crystal; symmetry; theory; result
Au2 Cd1 Ge1 Se2 Te2; Fmm2; PET-OMAD-S (machine-learned potential); "modulus of rigidity (Hill average) 13.44 GPa; Young's modulus (Voigt–Reuss–Hill average) 37.34 GPa; polycrystalline Poisson's ratio ν (Hill average) 0.389; vL (polycrystal) 3.183 km s⁻¹; polycrystalline transverse sound velocity 1.357 km s⁻¹; θD from elastic constants 150.0 K"
Nb2 Ta1 W5; Cmcm; PET-MAD-S 1.6 (machine-learned potential); "modulus of rigidity (Hill average) 83.05 GPa; Young's modulus (Voigt–Reuss–Hill average) 217.2 GPa; highest Γ-point phonon frequency of the simulation cell 228.8 cm^-1; total-energy difference E − E(ordered I4/mmm) -3.332 meV per atom; polycrystalline Poisson's ratio ν (Hill average) 0.308; vL (polycrystal) 4.322 km s⁻¹"
Ag1 As2 In3 S2; P-4m2; BEEF-vdW; "modulus of rigidity (Hill average) 18.06 GPa; Young's modulus (Voigt–Reuss–Hill average) 47.85 GPa; C11 79.01 GPa; C12 23.66 GPa; C13 36.98 GPa; C33 57.15 GPa"
Ba2 Ca1 Nb3 O9; P-3m1; MACE-MPA-0 (machine-learned potential); "modulus of rigidity (Hill average) 66.13 GPa; Young's modulus (Voigt–Reuss–Hill average) 175.0 GPa; C11 253.2 GPa; C12 111.1 GPa; C13 130.1 GPa; C33 231.9 GPa"